{"formula": "bare α-quartz SiO2(0001), closed by siloxane bridges", "case": "C atom (in C2H6N; bonded to 3 H and N; one of 2 alike) of the adsorbed product of the step SiMe3(NMe2) → SiMe3* + NMe2*, coverage 0.70 per nm²", "xc": "PBEsol ΔSCF on r²SCAN+rVV10 geometries", "remark": "not checked against measurements; the product may have lower forms", "C 1s BE shift referenced to C attached to 3 H and one N in TMSDMA vapor [eV]": -0.11}